ThRu$_{2}$Ge$_{2}$ (space group I4/mmm), (100) surface plane, 8.5 Å slab; r2SCAN meta-GGA; surface energy 1.94 J/m²
platinum dibismuthide (PtBi$_{2}$) (space group I4/mmm), (100) surface plane, 6.8 Å slab; DFT (PBE) (remark: doubtful: it includes the strain energy of another functional's geometry); surface energy 0.75 J/m²
Al$_{2}$NP (space group P3m1), (11$\bar{2}$0) surface plane, 10.5 Å slab; DFT (PBE); surface energy 0.17 J/m²
L10 iron platinum, (101) surface plane, 4.4 Å slab; MACE-MPA-0 (machine-learned potential); surface energy 1.66 J/m²